Computed values

| Compound | Space group | Functional | Result |
|---|---|---|---|
| Yb2O2(CN2) | P-3m1 | r²SCAN | computed minimum direct band gap 0.40 eV |
| Li2Ni3TiO6 | Fmmm | r2SCAN+U | computed minimum direct band gap 3.06 eV |
| ReTeSe | F-43m, no. 216 | HSE06 | computed minimum direct band gap 1.11 eV |
| Li5MgSnBi | R3m | HSE06 | computed minimum direct band gap 1.02 eV; ρ_calc 4.22 g/cm^3; ΔE vs. competing phases 10 meV per atom |